compound  symmetry  system  theory  remark  result
(10-10)-oriented MgO3Zn2 surface  No. 164  slab thickness = 7.8 Å  HSE06  -  electron affinity 4.37 eV
AgCaCuY  No. 216  neutral missing Ca atom (VCa), 32-atom cell, chemical potentials of the pure elements  mBEEF  doubtful: it includes the strain energy of another functional's geometry  energy of formation 1.94 eV
Ruddlesden-Popper Ba2ZrO4  I4/mmm  Rh substituting for Zr, 1 in 5  HSE06  -  calculated largest eigenvalue gap in the neighborhood of the Fermi level 2.276 eV; calculated highest occupied to lowest unoccupied eigenvalue gap 1.789 eV; total magnetization of the cell 1 μB; maximum site-projected spin moment 0.683 μB
BaN2Ti  No. 129  neutral H interstitial (H_i), cell size N_atoms = 32  mBEEF  doubtful  total magnetization of the cell 0.145 μB; maximum site-projected spin moment 0.021 μB
ZnInNO  Pca21  neutral In vacancy, 32-atom cell, from the pure elements  LDA  doubtful: it includes the strain energy of another functional's geometry  energy of formation 6.82 eV
AlIn2N4Sc  No. 38  Mg at the Sc position (MgSc), substitution level 1/4  MS-B86bl  doubtful: it includes the strain energy of another functional's geometry  energy of substitution 3.44 eV
Al2As3Ga4P3  No. 6  neutral interstitial P (P_i), 24-atom cell, chemical potentials of the pure elements  SevenNet-0+D3(BJ) (machine-learned potential)  -  energy of formation 2.09 eV
(11-20)-oriented Al2Ba2Pt surface  No. 166  slab thickness = 8.6 Å  LDA  -  E_vac − E_F 1.95 eV